Calculated properties

When LiRuSn4 (I4/mcm, No. 140) is calculated with GGA-PBE, the N(E) within ~0.4 eV of EF is 0.359 states/eV per atom. We ran r²SCAN on Si at the Ga position (Si_Ga) in BaGa2H2 (P-3m1, No. 164) (1/12 substitution) and found that its N(E) within ~0.4 eV of EF is 0.116 states/eV per atom. We ran r²SCAN on Sr3CaMg8 (P3m1, No. 156) (remark: doubtful) and found that its N(E) within ~0.4 eV of EF is 0.703 states/eV per atom. We ran GGA-PBE on Ag substituting for Au in Mg5Au (R32) (1 in 4) (remark: doubtful) and found that its N(E) within ~0.4 eV of EF is 0.332 states/eV per atom.